Calculated properties

Ge, interstitial fluorine atom, in the q = -1 charge state | HSE | F–Ge interatomic distance (4 closest Ge neighbours) 2.42 Å | F–Ge bond-stretching stiffness for each of the 4 Ge atoms closest to F -0.3 eV/Å² | 5th to 10th shortest F–Ge interatomic distance 2.86 Å | F–Ge stretching force constant for the 5th to 10th nearest Ge atoms 0.7 eV/Å²
zinc-blende GeSi in F-43m, interstitial F, ordered model, charge -1 | r²SCAN | 4th to 6th shortest F–Ge interatomic distance 2.93 Å | F–Ge stretching force constant for the 4th to 6th nearest Ge atoms 0.7 eV/Å²